Calculated properties

Calculations on Mg2ZnSnF8 (Cmmm) with DFT-r2SCAN yield a Fröhlich α (electrons) of 4.66, a polaronic binding energy of a conduction electron of 247 meV, an electron polaron effective mass of 2.5 m_0, a Fröhlich electron-phonon coupling parameter for holes of 8.59 and an average energy of the polar longitudinal-optic modes of 50 meV.

Calculations on spinel Dy2CdS4 with r2SCAN+rVV10 and r2SCAN yield a Fröhlich α (electrons) of 1.02, a polaronic binding energy of a conduction electron of 37 meV, an electron polaron effective mass of 0.31 m_0, a Fröhlich electron-phonon coupling parameter for holes of 1.95, a hole-polaron binding energy E_b of 72 meV and a polaron-renormalised hole mass of 1.6 m_0.